Vacancy-trapped bromine in ruthenium (P6<sub>3</sub>/mmc) (bromine with 12 Ru in its first coordination shell) was studied in r²SCAN, where its Br vibrational energy ħω (lowest of three modes, frozen host lattice) equals 11 meV, its intermediate ħω of the three localized Br modes in a rigid host lattice equals 11 meV and its highest vibrational mode energy ħω of Br (host atoms fixed) equals 15 meV.

Within r2SCAN with a full core hole, the mean spectrum of 8 random O atoms in non-crystalline In–Ga–Zn oxide with [In]:[Ga]:[Zn] = 5:1:3 (melt-quench model no. 3, without defects, 1 eV smearing, energy calibration from the experimental ZnO peak position) (remark: such values missed their lab check; a learned potential made the glass) is found to have an O K-edge XANES onset energy at σ = 0.25 Mb of 531.73 eV, an O K-edge absorption centroid position in the 528–548 eV window of 538.58 eV and an O K-edge XAS peak position (only peak) of 533.7 eV.

Within GGA-PBEsol, the band of the antisymmetric Si-H stretch of SiH3 bonded to Ge (2 modes per cell) at the reacting site after the step SiH4(g) → SiH3* + H* (at neighbouring atoms of two dimers in one row (bare Ge and bare Ge)) on pristine Si(001)(2×1) (2.4 nm² supercell) (remark: the product may have lower forms) is found to have an ω<sub>harm</sub> (intensity-weighted mean) of 2163 cm^-1.

a pair of neutral Al and Xe atoms in vacuum (energy: CM frame, scattering: classical, potential: repulsive part, state: lowest found) was studied in scalar-relativistic CCSD(T) (remark: not checked against measurements), where its momentum-transport cross section for collisions at 100 eV equals 4.49 Å² and its momentum-transport cross section for collisions at 300 eV equals 2.50 Å².